Simulation summary

| crystal | space group | case | theory | remark | result | lab value |
|---|---|---|---|---|---|---|
| ZnGaAlSeTe3 | P1 | on the lattice of ZnInAlSeTe3 | HSE06 hybrid DFT | - | calculated band gap E_g 2.2 eV | - |
| GaBr₂I | P1̄ | at a pressure of 2 GPa | PET-OMat-S+D3(BJ) (machine-learned potential) | - | lowest Γ-point phonon frequency excluding acoustic modes (imaginary reported as negative) 41.26 cm⁻¹ | - |
| Ba2IrZnO6 | Fm-3m | -1% biaxial strain in the (001) plane | DFT (PBEsol) | not the ground state | lowest Γ-point phonon frequency excluding acoustic modes (imaginary reported as negative) 88.80 cm⁻¹ | - |
| Zn₂SiO₄ | Cmmm | - | rigid-ion Morse (force field) | - | lowest Γ-point phonon frequency excluding acoustic modes (imaginary reported as negative) -253.7 cm⁻¹ | - |
| Ti₄Co₃Cu | Pmmm | shear strain of +1.5% between the [100] and [010] directions | r2SCAN+rVV10 | doubtful | net spin moment 0.2 Bohr magnetons per atom | - |
| Cs2PdC2 | P-3m1 | - | DSH | - | calculated direct band gap 3.309 eV | - |
| Au | Fm-3m | +1.5% uniaxial strain along [111] | MS0 | - | N(E) within ~0.2 eV of E_F 0.281 states/eV per atom; Fermi-surface average of v_F 13.52 10⁵ m/s; direction-averaged ω_p 9.045 eV; in-plane Drude plasma frequency 9.093 eV; Drude ħω_p (c-axis component) 8.947 eV; mean ρ_0 × λ over crystal directions 8.275 10⁻¹⁶ Ω m² | unstrained Au (Fm-3m): plasma energy = 9 eV, plasma energy = 9.01 eV (unscreened Drude value), plasma energy = 9 eV (approximate, Drude plasma energy) |
| Li₂H₄O₂BrI | Pmm2 | - | DFT-LDA | - | V/N 13 Å³ per atom | - |
| HfTiLi | P4/nmm | - | PET-OMAD-S (machine-learned potential) | - | V/N 19 Å³ per atom | - |
| GaAl₅N₆ | P31m | - | r2SCAN meta-GGA | without LO-TO splitting | top zone-centre optical mode 743 cm⁻¹ | - |
| TiZrZn₂ | Fm3̄m | - | MACE-MPA-0 (machine-learned potential) | without LO-TO splitting | top zone-centre optical mode 203 cm⁻¹ | - |
| SnMoS3Te | P3m1 | at 4 GPa | rVV10 | without LO-TO splitting | top zone-centre optical mode 407 cm⁻¹ | - |